Crystal & Space group & System & Functional & Remark & Result \\
\hline
monoclinic Re$_{2}$SbO$_{6}$ & C2/c & r2SCAN-optimized geometry with lattice parameters b < c < a & HSE06 + Boltzmann transport with a constant mean free path & the same calculation in r2SCAN missed its lab check; so anisotropic that a polycrystal's value can lie far from the mean; numerically unsure, as it hardly conducts in one direction & effective carrier density derived from the magnitude of the averaged Hall coefficient at 295 K 1.20 ×10²² cm⁻³ \\
a-In-Ga-O (cation ratio In:Ga = 3:1) & - & O atom (bonded to 3 In and 1 Ga; to 2 In and 1 Ga without the defect; 2.67 Å from the defect) at interstitial H (charge -1; as H on metal; nearest metals Ga at 1.5 Å, In at 2.3 Å, In at 2.5 Å, In at 3.3 Å and Ga at 3.4 Å) & DFT-r2SCAN & not checked against measurements; a learned potential made the glass; usually not the lowest form at this charge; includes a lasting rearrangement of the glass; without the cell's charged background, about 0.2 eV higher per unit of positive charge; with the core hole its sign may differ & O 1s binding energy shift in the initial-state approximation, relative to the O mean in the pristine film -0.17 eV; initial-state ΔBE(O 1s) vs. the same atom without the defect 0.10 eV \\
amorphous SiO$_{2}$ with 4.1 OH groups/nm² & - & C atom (in C11H24N3Zr; bonded to 3 H and N; C-N 1.47 Å; one of 4 alike) of reacted ZrCp(NMe2)3 (turned into C11H24N3Zr (with H from the slab, on O)), surface coverage 0.69 nm⁻² & PBEsol ΔSCF on r2SCAN+rVV10 geometries & not checked against measurements; one small patch, and a learned potential made the glass; the surface is metastable, as it has a lower form; other products may be lower & C 1s core-level shift relative to C bonded to 3 H and N in gas-phase ZrCp(NMe2)3 -0.19 eV \\
amorphous InGaZnO4 of low density (5.53 g/cm³) & - & O atom (neighbours In at 2.15 Å (which has 4 O), In at 2.16 Å (6 O), Zn at 2.27 Å (5 O), In at 2.29 Å (5 O); 3.55 Å from the defect) at an O vacancy holding one H (charge 0; as H on metal; the missing O was bonded to 2 In and 1 Ga; nearest metals Ga at 1.7 Å, In at 2.6 Å, Ga at 2.9 Å, Zn at 3.2 Å and Ga at 3.5 Å) & HSE06 on r2SCAN geometries & not checked against measurements; a learned potential made the glass; it may ionize in a larger cell; this form is never the stable one in HSE06 & isotropic component of the ¹⁷O hyperfine tensor -88.0 MHz; smallest-magnitude principal value of the ¹⁷O hyperfine tensor -78.0 MHz; ¹⁷O hyperfine principal value (intermediate in magnitude) -79.0 MHz; ¹⁷O HFC tensor principal value of greatest magnitude -107 MHz \\
h-BN-like ZnO with 4.17% Sr substitution on the cation sublattice, layers constrained to be planar & - & fully relaxed, single Zn$_{46}$Sr$_{2}$O$_{48}$ SQS & DFT-PBEsol & not checked against measurements & a lattice parameter 3.438 Å; c lattice parameter 4.528 Å \\
polar orthorhombic (Pca21) Hf0.5Zr0.5O2 with Ca on 3.12% of the cation sites and compensating vacancies on 1.56% of the O sites & - & (001) film at 0% biaxial strain, one quasi-random Zr16Hf15CaO63 cell, single domain, axis 1 the long one and 3 along the polarization as counted from fluorite & r2SCAN+rVV10 & not checked against measurements & piezoelectric modulus e$_{33}$ -1.38 C m⁻²; piezoelectric modulus e$_{31}$ -1.28 C m⁻²; piezoelectric modulus e$_{32}$ -1.61 C m⁻²; piezoelectric modulus e$_{15}$ -0.19 C m⁻²; piezoelectric modulus e$_{24}$ 0.64 C m⁻² \\
rutile-phase TiO$_{2}$ containing 2 Ga in place of Ti and 1 vacant O site per 8 formula units & - & epitaxial (001) film at a biaxial strain of 0%, most stable of the arrangements tested, Cm phase, in the ideal rutile frame with a ≤ b & r2SCAN+rVV10 & not checked against measurements & unit cell parameter a 4.581 Å; lattice parameter b 4.581 Å; unit cell parameter c 2.974 Å; V/f.u. 31.19 Å3; maximum deviation of the cell angles from 90° 1.8 deg \\
dissociation of adsorbed NH$_{2}$NH into adsorbed NH$_{2}$N and H on Ir(211) & - & - & r2SCAN+rVV10//rev-vdW-DF2 & not checked against measurements & reaction energy with each species adsorbed separately -0.37 eV \\
gaseous RhCp(NH3) & - & name: ammine(cyclopentadienyl)rhodium & ωB97M-V//ωB97X-D3(BJ) & not checked against measurements; the ion is at best metastable & E(neutral) − E(anion) at the rearranged anion geometry 0.55 eV \\
V_O–2H complex near the a-SiO$_{2}$/a-InGaZnO$_{4}$ interface in model 2 & - & in the amorphous SiO$_{2}$, 0.4 Å away from interface 1 & DFT-HSE06 & one site in one model; includes a wider rearrangement of the stack; the passivant doesn't stay bonded at the defect; an unsure charge correction; its depth differs with its charge; not checked against measurements & ΔE$_{pass}$ relative to H$_{2}$ molecules, E$_{F}$ at mid-gap of a-InGaZnO$_{4}$ (negative = exothermic) -3.49 eV \\
clean Mo(110) & - & bis(ethylcyclopentadienyl)ruthenium adsorbed on a full inhibitor layer of acetic acid (bound by AcOH → C2H3O* + O* + ½ H2; 3.9 per nm²), less one molecule per cell,, supercell area of 1.54 nm² & transition-state theory on r2SCAN+rVV10 & not checked against measurements; with estimated vibrations & Arrhenius activation energy of molecular desorption at 250 °C 1.09 eV; log₁₀ of the Arrhenius prefactor for desorption of the intact molecule, in s⁻¹, at 250 °C 18.2; log10[k$_{des}$,mol (s⁻¹)] at 150 °C 5.2; log10[k$_{des}$,mol (s⁻¹)] at 250 °C 7.8; log10[k$_{des}$,mol (s⁻¹)] at 350 °C 9.4 \\
gas-phase reaction Mo(NtBu)2(NMe2)2 + H2O → Mo(NtBu)2(NMe2)(OH) + HNMe2 & - & - & ωB97M(2)//PBE0-D3(BJ) & not checked against measurements & reaction enthalpy change, ΔH$_{rxn}$ (298 K) -13.4 kJ/mol \\